ωB97M-V//r2SCAN+rVV10 predicts that MoO2Cl2 adsorbed on a full inhibitor layer of ethanol (bound by EtOH + OH* → C2H5O* + H2O; 4.5 per nm²) on hydroxylated m-ZrO2(-111), bridging OH coverage 4.5 nm⁻² (slab cell with a surface area of 1.33 nm²) (remark: not checked against measurements; includes a rearrangement of the surface) has a molecular adsorption energy (negative if bound) of -2.13 eV.